Calculated properties

KNaLiVTe4 [#82] by r²SCAN (remark: without LO-TO splitting) -> top optical phonon 308 cm⁻¹
Au2AgAl intermetallic [#65], at the lattice parameters of Au2AgZn by r²SCAN -> computed band gap 0.00 eV
BaPdLiIn intermetallic [#160] by GGA-PBEsol -> density of states within about 0.2 eV of the Fermi level 0.812 states/eV per atom, mean Fermi velocity 3.734 10⁵ m/s
KBr2 (potassium bromide) [#12], (100)-plane biaxial strain: +3% by GGA-PBEsol -> volume 41.1 Å³ per atom
Co4NbV3 [I4/mmm] by HSE06 -> volume 11.9 Å³ per atom
CsLiZnSe2 (cesium lithium zinc selenide) [#119], at the lattice parameters of CsLiZnS2 by GGA-PBEsol (remark: without LO-TO splitting) -> top optical phonon 411 cm⁻¹
Ga5Al3Sb4As4 [Amm2], +3% uniaxial strain along [100] by PET-OMat-S (machine-learned potential) -> volume 27.3 Å³ per atom
MoPt3Cu2 intermetallic [#123] by PET-MAD-S 1.6 (machine-learned potential) -> shear modulus (Hill average) 97.51 GPa, Young's modulus (Hill average) 251.7 GPa, elastic constant C11 333.5 GPa, elastic constant C12 111.9 GPa, elastic constant C13 158.0 GPa, elastic constant C33 277.9 GPa
GaAl2P3 (gallium aluminum phosphide) [#44], (001)-plane biaxial strain: +1% by PET-MAD-S 1.6 (machine-learned potential) -> volume 20.6 Å³ per atom
AgTlGeCl6 [#149] by r²SCAN+SOC -> mean electron mass 1.04 electron masses
RuCu7 intermetallic [#225] by vdW-DF-cx -> computed band gap 0.00 eV
MgGe2 [R-3m] by MS1 -> energy of formation -0.02 eV per atom
CoZnSn2O6 (cobalt zinc tin oxide) [#146] by AM05 -> density of states within about 0.2 eV of the Fermi level 0.661 states/eV per atom, spin polarisation near the Fermi level -98.90 %, largest spin moment on one atom 2.560 μB
ZnSe2C2O6F6 [#148] by HSE06+D3(BJ) -> elastic constant C33 19.98 GPa, elastic constant C44 4.12 GPa, highest zone-centre vibration of the computed cell 1231 cm⁻¹, Poisson's ratio (Hill average) 0.237
K2SnH6 [P-3m1] by GGA-PBEsol -> elastic Debye temperature 308.1 K
Zr2Si [I4/mcm], +1.6% biaxial strain in the (001) plane by GGA-PBEsol (remark: without LO-TO splitting) -> top optical phonon 328 cm⁻¹